Computed values

## As2BaCoCu [F222]
LDA results
energy of formation: -0.55 eV per atom

## CGePb2 [R3m]
PET-MAD-S 1.6 (machine-learned potential) results
energy of formation: 0.97 eV per atom

## ζ-Fe2N-type tungsten semicarbide
PBEsol results
energy of formation: -0.10 eV per atom
expt.: W2C (phase not stated): formation enthalpy -6.3 kcal/mol, or -0.0911 eV/atom (298 K, combustion calorimetry)

## lanthanum scandium oxide [P3m1]
SevenNet-l3i5 (machine-learned potential) results
energy of formation: -3.34 eV per atom

## CdCl3Mg2P [P4/mmm]
PET-OMAD-S (machine-learned potential) results
energy of formation: -1.16 eV per atom

## NaVS3 [R3c]
SevenNet-0+D3(BJ) (machine-learned potential) results
energy of formation: -0.78 eV per atom

## LiZnC12 [P6/mmm]
r²SCAN results
remark: doubtful: it relaxed to a cell whose proportions differ from the given one's by over 8%
energy of formation: -0.02 eV per atom

## LaNO2Ti [Pmma]
MACE-MPA-0 (machine-learned potential) results
energy of formation: -2.79 eV per atom

## Y3AlN4 [R-3m]
PBE results
energy of formation: -1.44 eV per atom

## MgO2Sn [P4/nmm]
rev-vdW-DF2 results
energy of formation: -1.96 eV per atom

## C3Ge4Si7 [R3m]
LDA results
remark: doubtful: it includes the strain energy of another functional's geometry
energy of formation: 0.33 eV per atom

## Ge6Lu3MnV2 [Cmmm]
PBE results
energy of formation: -0.53 eV per atom

## wurtzite InSb [P63mc]
revTPSS results
energy of formation: -0.03 eV per atom
expt.: InSb (F-43m): formation enthalpy -30.5 kJ/mol (298.15 K)

## CN3Zr4 [Pm-3m]
PET-MAD-S 1.6 (machine-learned potential) results
energy of formation: -1.79 eV per atom

## Mn2RuPtSb2 [Pmn21]
PBEsol results
energy of formation: 0.03 eV per atom

## S2Te2TiW [P3m1]
rev-vdW-DF2 results
remark: doubtful: it includes the strain energy of another functional's geometry
energy of formation: -0.68 eV per atom